formula	system	functional	remark	e²Qq/h (¹⁴N) [MHz]	EFG asymmetry parameter η
GaN	nearest-neighbor Mn_Ga–Mg_Ga pair, charge +1, spin 1, about Cs symmetry, nucleus: N with 1 Mn at 1.76 Å, 2 Ga at 2.02 Å and 1 Mg at 2.14 Å, 1.76 Å from the atom with the most spin	HSE	the sign means little, as η is near 1	1.54	0.93